Calculations on orthorhombic Li3RhH6 (101) (No. 62) (terminated by H (out of LiH) over Li, Li (out of LiH) and 2 H, from the bulk band edges) with HSE06 yield an electron affinity of 2.4 eV.
With HSE06, we obtain for the (001) surface of TeO2 (C2) (ending in half a plane of O over O and Te, from the bulk band edges) an electron affinity of 2.0 eV.
Calculations on the (103) surface of Sr2Cu2CoO2Se2 (I4/mmm) (ending in CoO over SrCu, from the bulk band edges) with r²SCAN yield an electron affinity of 2.7 eV.
Calculations on monoclinic ordered GeTe0.5S0.5 (10-1) (No. 11) (terminated by Ge over S, from the bulk band edges) with r²SCAN yield an electron affinity of 3.9 eV.
With HSE06, we obtain for α-SnF2 (10-1) (terminated by F over F, from the bulk band edges) an electron affinity of 1.9 eV.
Calculations on the (102) surface of NaLaTiO4 (P4/nmm) (ending in Na over O, from the bulk band edges) with HSE06 yield an electron affinity of 1.9 eV.
With HSE06, we obtain for monoclinic LiAsO3 (010) (No. 15) (terminated by Li over a half-occupied layer of O and Li, from the bulk band edges) an electron affinity of 3.4 eV.
Calculations on orthorhombic Cs2P3 (111) (No. 69) (terminated by Cs over P, Cs and P, from the bulk band edges) with HSE06 yield an electron affinity of 1.3 eV.
Calculations on triclinic Na2Ni(SeO4)2·2H2O (001) (No. 2) (terminated by O2H over H, from the bulk band edges) with r2SCAN+U yield an electron affinity of 3.4 eV.
Calculations on rhombohedral Sr2Zr7O16 (01-12) (No. 148) (terminated by O over O, O, Zr and Sr, from the bulk band edges) with r²SCAN yield an electron affinity of 2.6 eV.
With HSE06, we obtain for tetragonal MgGa2SnN4 (001) (No. 121) (terminated by a half-occupied layer of Ga over 2 N, from the bulk band edges) an electron affinity of 3.0 eV.
Calculations on triclinic In4Sn3O12 (20-1) (No. 1) (terminated by O over O and O, from the bulk band edges) with r²SCAN yield an electron affinity of 5.5 eV.
Calculations on hexagonal ZnIn2S4 (0001) (No. 164) (terminated by S over In, from the bulk band edges) with HSE06 yield an electron affinity of 4.2 eV.
Calculations on monoclinic Ag2Al2Se3S (110) (No. 5) (terminated by Se over Al, from the bulk band edges) with r²SCAN yield an electron affinity of 4.2 eV.
Calculations on orthorhombic RuSi2 (001) (No. 64) (terminated by Ru over 2 Si, from the bulk band edges) with HSE06 yield an electron affinity of 3.6 eV.
Calculations on the (001) surface of Sb3AsSe6 (P21/m) (ending in Se over Sb and Se, from the bulk band edges) with HSE06 yield an electron affinity of 4.6 eV.